formula  space group  system  method  slab thickness between the outermost nuclei [Å]  shortest nearest-neighbor distance [Å]
K2MgH3F (100)  Immm  9.9 Å film  HSE  8.200  1.930
YH2Cl (11-20)  P6/mmm  7.6 Å film  r²SCAN  6.424  2.064
laurionite-type HPbOI (010)  -  4.2 Å film  HSE  4.154  0.960
KCO2H  Cmcm  (100) surface, 11.7 Å film  r²SCAN  10.93  1.108